DFT results

[Stillinger-Weber (force field)] monoclinic HgCd4TeSe4 (Cm, No. 8): bulk modulus K = 50 GPa
[PET-OMat-S (machine-learned potential)] (11-20) rhombohedral GaAuTe2 surface (R3m, No. 160), 4.5 Å thick layer: specific surface energy = 0.0 J/m2
[DFT-LDA] monoclinic InBiSb2Te6 (Cm, No. 8), two-dimensional crystal, 2-layer (remark: doubtful): electron affinity χ = 4.8 eV
[DFT (PBEsol)] monoclinic MoTiGe2Si2 (C2, No. 5): electronic density of states near the Fermi level (within about 0.2 eV) = 0.463 states/eV per atom
[optB88-vdW] (001) orthorhombic Bi2Li9Sb surface (Immm, No. 71), 7.0 Å thick layer: electron affinity χ = 3.9 eV
[RPBE] monoclinic Sn2Ge5Si5 (Pm, No. 6), Sb replacing Si (site 3 of 5), 1 out of 10: calculated E_LUMO − E_HOMO = 0.000 eV
[DFT (PBEsol)] rhombohedral RuLaSr2O6 (R-3, No. 148): formation enthalpy = -2.5 eV/atom
[r2SCAN+rVV10+SOC] monoclinic SnGeF4 (P2_1, No. 4) (remark: doubtful: it includes the strain energy of another functional's geometry): formation enthalpy = -2.3 eV/atom
[r2SCAN meta-GGA] orthorhombic Mo4Ta3Ti (Cmm2, No. 35), Hf replacing Mo (site 4 of 4), 25% Hf doping: electronic density of states near the Fermi level (within about 0.4 eV) = 1.013 states/eV per atom
[DFT-LDA] monoclinic MoMnO4 (P2/c, No. 13) (remark: not the ground state; doubtful: the moment doesn't fit the electron count, so bands are partly filled on this k-mesh): maximum local spin moment = 2.080 μ_B
[HSE06@PBE] (010) monoclinic WZnO4 surface, 11.4 Å thick layer: calculated band gap Eg = 4.9 eV
[DFT-LDA] oP10-CrB4: electronic density of states near the Fermi level (within about 0.2 eV) = 0.089 states/eV per atom
[DFT (PBE)] Bi4Te3S3, sheet: ΔE_mix vs. isostructural 2D Bi2Te3 and 2D Bi2S3 = 41.79 meV per atom
[PBE+D3(BJ)] monoclinic MnC2O6 (P2_1/c, No. 14), two-dimensional crystal, number of layers: 1: maximum local spin moment = 2.892 μ_B
[PW91] GaAlP2 (P3m1), (11-20) surface, 9.7 Å film: electron affinity χ = 3.8 eV
[PET-OMat-S (machine-learned potential)] rhombohedral Ni2Co2WSi7 (R3m, No. 160): elastic stiffness constant C44 = 63.33 GPa, isotropic Poisson ratio (VRH) = 0.323